DFT results

According to DFT (r2SCAN), Mo2Ir5Pt (space group Amm2) has an elastic stiffness constant C44 of 187 GPa, an elastic stiffness constant C55 of 138 GPa and an elastic stiffness constant C66 of 148 GPa.
According to hybrid DFT (HSE06), Bi3AsSe2 (space group C2/c) has a theoretical energy gap of 0.0 eV.
According to DFT (r2SCAN), LaSnGe (space group Cmcm) has a hyperbolic window width of 0.00 eV and a mean interband ε″ (800–2500 nm) of 36.
According to DFT (r2SCAN), La5O4(TeO3)2Cl3 (space group C2/m) has a mean Bader charge on lanthanum atoms of 2.18 e, a mean Bader charge on tellurium atoms of 2.35 e, a mean Bader charge on chlorine atoms of -0.78 e and a mean Bader charge on oxygen atoms of -1.32 e.
At the DFT (r2SCAN) level, ScCoBN (space group P4/nmm) shows an interband part of Im ε(ω) at a photon energy of 3 eV of 11 and an interband part of Im ε(ω) at a photon energy of 5 eV of 9.2.
According to r2SCAN+rVV10 shifted to the HSE06 gap, Ce2SnBr8 (space group C2/m) has a refractive index at 589 nm at 38° to the c axis of 1.93, a principal refractive index at 589 nm (4° from b) of 2.06 and a n (λ = 589 nm, E at 40° to a) of 2.09.
At the DFT (r2SCAN) level, Sc7As2Te2 (space group Imm2) shows a Sc–As nearest-neighbor distance of 2.70 Å and a Sc–Te nearest-neighbor distance of 2.90 Å.
At the r2SCAN+rVV10 level, KIF (space group I4/mmm) shows an in-plane (ab) hole effective mass of 0.64 m0.
According to r2SCAN+rVV10 shifted to the HSE06 gap, GaSe (space group C2/m) has a theoretical onset–gap separation (E_onset − E_gap) of 0.18 eV, a threshold energy for direct absorption of 10 per micrometer of 3.23 eV, an α at 589 nm (direct transitions only) of 0.00 per μm and a limiting efficiency of a 0.5-micrometre-thick solar cell based on the direct absorption spectrum of 14.7 %.
At the r2SCAN+rVV10 level, La8SiSb5 (space group I-4) shows an orbital-resolved DOS at E_F for La 5d (eV⁻¹ per La atom) of 1.50, an orbital-resolved DOS at E_F for La 4f (eV⁻¹ per La atom) of 0.14, an orbital-resolved DOS at E_F for Si 3p (eV⁻¹ per Si atom) of 0.23, an orbital-resolved DOS at E_F for Sb 5s (eV⁻¹ per Sb atom) of 0.010 and an orbital-resolved DOS at E_F for Sb 5p (eV⁻¹ per Sb atom) of 0.16.
At the hybrid DFT (HSE06) level, NaN2HO6 (space group C2/c) shows a theoretical minimum direct band gap of 5.51 eV and a theoretical band gap in the presence of spin-orbit coupling of 5.47 eV.
According to r2SCAN+rVV10, CsK2BiI6 (space group R3) has a per-atom electron population of the occupied Cs(5p) states of 6.0, a band center ε_5p − E_VBM of occupied Cs states of -7.11 eV, a per-atom electron population of the occupied K(3p) states of 6.0, a band center ε_3p − E_VBM of occupied K states of -12.43 eV, a per-atom electron population of the occupied Bi(6s) states of 2.0 and a band center ε_6s − E_VBM of occupied Bi states of -9.76 eV.
According to r2SCAN shifted to the HSE06 gap, RuSiP3O11 (space group R-3c) has a static index of refraction (electronic only) of 1.68, an electronic contribution to the dielectric constant of 2.84, an optical constant n at 589 nm of 1.72, a static electronic birefringence of 0.015, a birefringence at 589 nm of 0.032 and a threshold energy for direct absorption of 1 per micrometer of 2.54 eV.
At the DFT (r2SCAN) level, La2Mg6Ag (space group C2/m) shows an unscreened intraband plasma energy of 2.87 eV, a lowest bare plasma energy over all polarisations of 2.49 eV, a lowest plasmon energy of 10.71 eV, a −ε_1/ε_2 at 633 nm of 0.49, a solar absorptance of an opaque sample of 37 % and a luminous transmittance of a 10 nm thick film of 28 %.
At the DFT (r2SCAN) level, PbEu(OH)2Br2 (space group Cm) shows a size of the spin moment per europium atom with spin-orbit interaction included of 6.67 μB and a net spin magnetisation including spin-orbit coupling of 6.94 μB per formula unit.
At the DFT (r2SCAN) level, Ba2Au4Sn3Bi (space group P-4m2) shows a D_calc of 9.99 g cm⁻³.
According to DFT (r2SCAN), Cu2CdSiSe2S2 (space group Fmm2) has a principal EFG component V_zz at the Si site of 0.41 ×10²¹ V/m², a Si quadrupolar asymmetry parameter η_Q of 0.44, a principal EFG component V_zz at the Se site of 22.2 ×10²¹ V/m², a Se quadrupolar asymmetry parameter η_Q of 0.53, a principal EFG component V_zz at the S site of 9.55 ×10²¹ V/m² and a S quadrupolar asymmetry parameter η_Q of 0.04.
At the DFT (r2SCAN) level, SrZn2In2 (space group I4/mmm) shows a hyperbolic window width of 0.00 eV and a mean interband ε″ (800–2500 nm) of 19.
According to r2SCAN+rVV10, C16H32Cl2Ga2N2O2 (space group P-1) has an average Bader volume per N atom of 13.1 Å³, an average Bader volume per H atom of 6.5 Å³, an average Bader volume per Ga atom of 12.3 Å³, an average Bader volume per C atom of 10.2 Å³, an average Bader volume per O atom of 15.2 Å³ and an average Bader volume per Cl atom of 34.8 Å³.
At the DFT (r2SCAN) level, MgHgS2 (space group P3m1) shows a r2SCAN band gap without spin-orbit coupling of 1.26 eV.
According to DFT (r2SCAN), ScHf3C2Se2 (space group P3m1) has a shear elastic modulus of 116 GPa, a Young modulus of 280 GPa, a negative ratio of transverse to axial strain of 0.20, a D_calc of 9.92 g cm⁻³, a B of 156 GPa and a Ranganathan–Ostoja-Starzewski anisotropy index of 0.01.
According to DFT (r2SCAN), NaLaCu2As2 (space group P-3m1) has an E_f of -0.8 eV/atom.
At the DFT (r2SCAN) level, Pt5GeSi (space group P4/mmm) shows an interband part of Im ε(ω) at a photon energy of 0.5 eV of 10, an interband part of Im ε(ω) at a photon energy of 0.75 eV of 12, an interband part of Im ε(ω) at a photon energy of 1 eV of 18, an interband part of Im ε(ω) at a photon energy of 1.25 eV of 35, an interband part of Im ε(ω) at a photon energy of 1.5 eV of 51 and an interband part of Im ε(ω) at a photon energy of 2 eV of 45.
At the hybrid DFT (HSE06) level, rubidium scandium double tungstate (space group P-3m1) shows a theoretical energy gap of 5.8 eV.